SCAN run on SnSSe, sheet, +1% biaxial strain in its plane (remark: doubtful) finished: CBM depth below vacuum = 5.46 eV
LDA run on InSbSTe2, atomically thin sheet (remark: doubtful) finished: CBM depth below vacuum = 5.46 eV
rVV10 run on ordered Hf0.5Zr0.5Se2, atomically thin sheet, uniaxial strain of +2% parallel to the shortest primitive vector finished: CBM depth below vacuum = 5.12 eV
PBEsol run on BiSbS3, atomically thin sheet finished: CBM depth below vacuum = 4.43 eV
PBE run on PtSSe, atomically thin sheet (remark: doubtful) finished: CBM depth below vacuum = 4.84 eV
PBE run on SbBiSe2Te, atomically thin sheet (remark: doubtful) finished: CBM depth below vacuum = 4.16 eV
r2SCAN run on Sc2Se2Te, atomically thin sheet (remark: doubtful) finished: CBM depth below vacuum = 4.89 eV
r2SCAN+D3(BJ) run on gallium telluride (GaTe), atomically thin sheet finished: CBM depth below vacuum = 3.67 eV
LDA run on Si3H, atomically thin sheet, biaxial strain ε∥ = -1% finished: CBM depth below vacuum = 3.87 eV
HSE06@PBE run on Cd3Pb2SiCl18, atomically thin sheet, in the Zn3Pb2SiCl18 lattice finished: CBM depth below vacuum = 5.84 eV
r2SCAN run on tin oxide (SnO), atomically thin sheet finished: CBM depth below vacuum = 2.83 eV
SCAN run on ordered ScSbS1.5Te1.5, atomically thin sheet finished: CBM depth below vacuum = 4.20 eV